Task: estimate the PBEsol result for barium lead titanium oxide (BaPbTi2O6) (Pmm2, #25).
Answer: calculated band gap 1.85 eV

Q: What does HSE03 give for Ge2BiSbS5 (Cm, #8) (remark: doubtful)?
A: The calculated band gap is 0.38 eV.